DFT results

| Crystal | Space group | Case | Method | Result |
|---|---|---|---|---|
| Cs2ThBr6 | Fm-3m | compare: mixture | DFT-LDA | LDA equilibrium volume 35.02 Å^3/atom; LDA formation energy -1.825 eV per atom |
| AgAuTe | Pc | - | r2SCAN+rVV10 | total magnetic moment per atom 0.00 μB per atom |
| CrV2O7 | P-1 | - | r2SCAN meta-GGA | enthalpy of formation -2.35 eV per atom |
| Zr2MoO4(PO4)2 | Pbcn | - | r2SCAN+U | average volume per atom 15.8 Å^3/atom |
| MoCl4 (molybdenum tetrachloride) | P2/m | - | r2SCAN+rVV10 | total magnetic moment per atom 0.40 μB per atom |
| ScZnAl | Cmcm | - | r2SCAN meta-GGA | enthalpy of formation -0.47 eV per atom |
| ScCrS2 | P-3m1 | - | r2SCAN meta-GGA | average volume per atom 17.5 Å^3/atom |
| CrAs2O7 | P1 | - | r2SCAN+U | total magnetic moment per atom 0.20 μB per atom |
| Fe3Ni3Si2 | R3m | - | r2SCAN meta-GGA | calculated band-gap energy 0.00 eV |
| MnO(OH)2 (manganese(IV) oxyhydroxide) | P1 | - | r2SCAN+U | average volume per atom 8.4 Å^3/atom |
| LuMo6AsS7 | P1 | - | r2SCAN meta-GGA | total magnetic moment per atom 0.00 μB per atom |
| Na2FeCrS4 | P2/m | - | r2SCAN meta-GGA | enthalpy of formation -1.04 eV per atom |